Simulation summary

With r²SCAN, we obtain for a neutral Cu interstitial in K2WCl4Br2 (space group I4/m) (36-atom cell) (remark: doubtful) a spin polarisation near the Fermi level of 99.96 % and a net spin moment of the cell of 9 μB.
Calculations on a mercury atom occupying a zinc lattice site in BaCaZnS3 (space group Cmcm) (1 out of 6) with AM05 (remark: doubtful: it includes the strain energy of another functional's geometry) yield a substitution energy of 0.93 eV.
With r²SCAN, we obtain for Ni3MoAl2B4 (space group Cm) an energy of formation of -0.23 eV per atom.
With r²SCAN+D3(BJ)-ATM, we obtain for a nitrogen atom occupying an oxygen lattice site (site 4 of 8) in Ca3LaTi4O12 (space group Pm) (1 out of 24) a substitution energy of 3.15 eV.
Calculations on CsCl2 (space group C2/m) with PET-OMat-S (machine-learned potential) yield a volume of 42.0 Å³ per atom.
Calculations on a neutral zirconium-on-tin antisite defect (site 1 of 2) in Au4Hf2ZrSn4 (space group I-42m) (33-site supercell) with r²SCAN yield a mean outward shift of the defect site's first shell of neighbours of -0.096 Å and a largest shift of a host atom of 0.137 Å.
With r²SCAN, we obtain for a silicon atom occupying an arsenic lattice site (next to 1 Al and 3 In) in ordered In0.4Al0.6As0.4Sb0.6 (space group Cm) (1 out of 6) (remark: doubtful) a substitution energy of 1.76 eV.
Calculations on Sr2Ag2ZrS5 (space group C2/m) with LDA (remark: doubtful: the gap is so narrow that the bands may be inverted) yield a mean electron mass of 0.43 electron masses.
Calculations on a neutral Cd vacancy (site 2 of 2) in Cd4SnS5 (space group I4/mmm) (50-atom cell, from the pure elements) with r²SCAN yield a defect formation energy of 1.01 eV.
Calculations on the (100) surface of ScCuOS (space group P4/nmm) (12.6 Å film) with PBEsol yield a mean distance to the nearest neighbour of 2.109 Å, a distance between the film's outermost nuclei of 11.28 Å and a shortest distance between two atoms of 1.950 Å.
Calculations on WSTe (space group P63mc) with rev-vdW-DF2 yield a lattice constant a of 3.347 Å, a lattice constant c of 13.14 Å, a density of 8.952 g/cm³, a mean distance to the nearest neighbour of 2.535 Å and a mean spacing of the layers of 6.568 Å.
With BEEF-vdW, we obtain for a scandium atom occupying a titanium lattice site (14-fold site) in Ti5Ni3 (space group P4/mmm) (1 out of 20) a density of states within about 0.4 eV of the Fermi level of 1.120 states/eV per atom.
With AM05, we obtain for a neutral O interstitial in CaAg2Cu9 (space group C2/m) (36-atom cell, from the pure elements) (remark: doubtful: it includes the strain energy of another functional's geometry) a defect formation energy of -1.02 eV.
With GW (G0W0@r²SCAN), we obtain for a neutral native lead interstitial in MgPb3SnS5 (space group Cm) (30-site supercell) a calculated widest gap near the Fermi level of 0.682 eV and a calculated gap between filled and empty levels of 0.682 eV.
With HSE06, we obtain for the neutral scandium vacancy in Y2ScGa6 (space group P-31m) (54-site supercell) a density of states within about 0.4 eV of the Fermi level of 0.335 states/eV per atom.
Calculations on a neutral yttrium-on-gallium antisite defect in YSc2GaN4 (space group Pm) (32-site supercell) with LDA yield a calculated widest gap near the Fermi level of 1.700 eV and a calculated gap between filled and empty levels of 1.700 eV.